Computed values

Calculations on Pb substituting for Si in tetragonal SiS2 [I-42d] (12.5% Pb) with r2SCAN meta-GGA yield a computed largest spacing between adjacent energy levels near the Fermi level of 1.835 eV and a computed energy separation between the highest filled and lowest empty states of 1.835 eV. With HSE06 hybrid DFT, we obtain for a Pb-for-In substitution in cubic intermetallic ZrAuIn [F-43m, cubic] (site fraction 1/8) a computed largest spacing between adjacent energy levels near the Fermi level of 0.612 eV and a computed energy separation between the highest filled and lowest empty states of 0.000 eV. With DFT (PBEsol), we obtain for Ga14PbAs12Sb3 [Cm] a lattice parameter a of 7.172 angstrom, a cell parameter along the b axis of 12.42 angstrom and a unit-cell parameter c of 16.89 angstrom. Calculations on an In-for-Cd substitution (site 5 of 6) in orthorhombic ordered CdS0.5Se0.5 [Pmm2, orthorhombic] (site fraction 1/16) with DFT (PBEsol) yield a substitution energy E_sub of 0.66 eV. Calculations on the (010) facet of monoclinic LuBiO4 (lutetium bismuth oxide) [C2/c, monoclinic] (d_slab = 16.4 Å) with SevenNet-l3i5 (machine-learned potential) yield a surface energy of 1.20 J/m^2. Calculations on a Re-for-W substitution (next to 3 Mo, 2 Nb and 3 W) in monoclinic ordered NbW2.5Mo2.5 [C2/m, monoclinic] (20% Re substitution) with HISS yield a DOS within ~0.4 eV of EF of 0.323 states/eV per atom. With DFT (PBEsol), we obtain for Zn substituting for Ga in Ba2InGaO5 [Ima2] (1 in 4) a substitution energy E_sub of 2.82 eV. Calculations on the (101) facet of tetragonal Sc2Rh4Pt2B (scandium rhodium platinum boride) [I4/mmm, tetragonal] (d_slab = 18.4 Å) with r²SCAN+SOC (remark: doubtful: it includes the strain energy of another functional's geometry) yield a surface energy of 2.21 J/m^2. Calculations on tetragonal CsClF(110) [I4/mmm, tetragonal] (d_slab = 12.0 Å) with r²SCAN+SOC (remark: doubtful: it includes the strain energy of another functional's geometry) yield a surface energy of 0.12 J/m^2. With r²SCAN+SOC, we obtain for the (001) facet of cubic LaCrF6 (lanthanum chromium fluoride) [Fm-3m, cubic] (d_slab = 4.2 Å) a net magnetization of 0.37 Bohr magnetons per atom. Calculations on orthorhombic intermetallic MoRuAl4(100) [Cmmm, orthorhombic] (d_slab = 4.5 Å) with vdW-DF-C09 yield a DOS within ~0.2 eV of EF of 0.932 states/eV per atom. Calculations on orthorhombic YTaN2O(001) [Pnma, orthorhombic] (d_slab = 11.0 Å) with SevenNet-l3i5 (machine-learned potential) yield a surface energy of 1.35 J/m^2.